Calculated properties

[r²SCAN+rVV10] pristine RuAl(110), F atom (bonded to Ti, and to Ru of the surface) of intact adsorbed TiF4, coverage = 1.00/nm2: F-Ti bond distance = 1.90 Å, F–Ru(surf) bond length = 2.18 Å, height relative to the topmost heavy atom of the surface before adsorption = 2.2 Å